DFT results

HISS predicts that Si on Ga's site with added H near the interface of Al2O3 on Al0.25Ga0.75N(0001) (3.4 Å into the Al0.25Ga0.75N from interface 1, the Ga face, (0001), of Al0.25Ga0.75N against Al2O3) (remark: one site in one model; the passivant doesn't stay bonded at the defect; the same calculation in HSE06 missed its lab check) has a Fermi level position above the Al0.25Ga0.75N VBM where the stable charge state changes between +2 and 0 of 3.13 eV.